Calculated properties

compound & case & functional & remark & F 1s BE (vs. E_vac of the adsorbate-free surface, one-point calibration to experiment) [eV] \\
\hline
clean (1̄11)-oriented monoclinic HfO₂ surface & F atom (bonded to Cl, and to Hf of the surface; F-Cl 1.85 Å, F-surface Hf 2.29 Å) of intact adsorbed ClF3, coverage 0.76 per nm² & HSE06 ΔSCF on r²SCAN+rVV10 geometries & its lab check passed, but had no case like this; at best metastable, as a reacted form is lower; less sure, as electrons probably drifted into a level that the hole pulls down & 690.43 \\